Simulation summary

Q: What does r2SCAN+rVV10 shifted to the HSE06 gap give for Ag₃TaTe₄ [P4̄3m]?
A: The refractive index extrapolated to infinite wavelength is 2.75, the electronic dielectric constant is 7.58, the real refractive index (589 nm) is 3.20, the photon energy hν at the 1 per micron onset of direct absorption is 2.49 eV, the calculated excess of the optical onset over the energy gap is 0.59 eV and the photon energy hν at the 10 per micron onset of direct absorption is 2.63 eV.

Q: What does r2SCAN give for LaCuSi [P63/mmc]?
A: The magnitude of the Cu quadrupole coupling constant is 50.1 MHz, the position of the highest-frequency peak in the copper NQR spectrum is 25.0 MHz, the zz component of the Si electric-field-gradient tensor in its principal axis system is -0.87 ×10²¹ V/m² and the asymmetry parameter η of the Si EFG tensor is 0.00.

Q: What does r2SCAN shifted to the HSE06 gap give for rubidium hexafluorozirconate [Cmcm]?
A: The refractive index extrapolated to infinite wavelength is 1.51, the electronic dielectric constant is 2.29, the real refractive index (589 nm) is 1.52, the optical anisotropy Δn in the long-wavelength limit is 0.019, the birefringence at 589 nm is 0.020 and the Abbe no. is 90.

Task: estimate the r2SCAN+U result for CrTa₂O₅N [Pmn2₁].
Answer: C11 490 GPa, C12 165 GPa, C13 166 GPa, C22 303 GPa, C23 210 GPa and C33 302 GPa

Task: estimate the r2SCAN result for Sc₄BiAsSe₂ [P2/m].
Answer: magnitude of the As quadrupole coupling constant 5.31 MHz and position of the highest-frequency peak in the arsenic NQR spectrum 2.70 MHz

Q: What does r2SCAN+rVV10 give for Sn₅Te₄Se [I4/mmm]?
A: The σ_abs/V for a small spherical nanoparticle in water at λ = 400–700 nm is 8.5 μm²/μm³ and the σ_abs/V for a small spherical nanoparticle in water at λ = 700–1350 nm is 1.7 μm²/μm³.

Task: estimate the r2SCAN result for MnAu [P4/mmm].
Answer: absolute local spin moment on Mn including SOC 4.20 Bohr magnetons

Task: estimate the r2SCAN result for Ag₂Au₃ [I4/mmm].
Answer: G 25.9 GPa, elastic modulus 73.1 GPa, Poisson's ratio 0.41, calculated density 15.4 g/cm^3, bulk modulus 133 GPa and elastic anisotropy index Aᵁ 0.85

Task: estimate the r2SCAN result for Ca₃Y₂Si₃O₁₂ [Ia3̄d].
Answer: zz component of the Ca electric-field-gradient tensor in its principal axis system -3.29 ×10²¹ V/m², asymmetry parameter η of the Ca EFG tensor 0.54, magnitude of the Ca quadrupole coupling constant 3.25 MHz, position of the highest-frequency peak in the calcium NQR spectrum 0.675 MHz, zz component of the Y electric-field-gradient tensor in its principal axis system 4.37 ×10²¹ V/m² and asymmetry parameter η of the Y EFG tensor 0.00

Task: estimate the r2SCAN result for BaScNi₄P₄ [P4/mmm].
Answer: bulk resistivity times mean free path along the axis where the product is largest 24.0 ×10⁻¹⁶ Ω m²

Q: What does r2SCAN give for Y₃Ag₂Ga₃ [Cmcm]?
A: The N_4d(EF) of Y in states/(eV·Y atom) is 0.71, the N_4d(EF) of Ag in states/(eV·Ag atom) is 0.074, the N_4s(EF) of Ga in states/(eV·Ga atom) is 0.018 and the N_4p(EF) of Ga in states/(eV·Ga atom) is 0.50.

Q: What does r2SCAN+rVV10 give for magnesium fluorosulfate [P3̄]?
A: The CBM effective mass is 0.60 m_0.